First-principles data

bilayer SbS2 by r²SCAN+rVV10 -> normal stiffness 53.5 GPa/nm, shear stiffness 12.3 GPa/nm, gap between the layers' outermost nuclei 2.121 Å
AlN(0001) with a HfIr3 overlayer by r²SCAN with HSE06 band edges (remark: this method failed its lab check) -> electron barrier 2.94 eV, hole barrier 2.67 eV
Ag(001) on MgAl2O4(001) (spinel structure) by r²SCAN+rVV10 -> spacing 2.54 Å
GaN covered by a-Al2Ba2O5 by r²SCAN with hybrid band edges (remark: a learned potential made the glass) -> hole barrier 0.697 eV
tetragonal Ti5Si4(001) on top of tetragonal CdZnTe2(100) [zincblende (110)] by r²SCAN+rVV10 (remark: this method failed a lab check: work of separation) -> work of separation 1.35 J/m²
Ni2Ge on InGaAs2(001) by r²SCAN with HSE06 band edges (remark: this method failed a lab check: a barrier's change between two contacts on one III–V crystal; this method failed a lab check: a barrier's change between two nitrides or other such compounds on Si or Ge) -> electron barrier 0.14 eV, hole barrier 0.38 eV
cubic C(111) on top of hexagonal WN(0001) by r²SCAN+rVV10 (remark: this method missed its lab check) -> static permittivity of the film's bulk crystal along the normal 5.79, electronic permittivity of the film's bulk crystal along the normal 5.79
Sc5Sn3 on SiGe(001) by r2SCAN meta-GGA -> interface energy -0.13 J/m²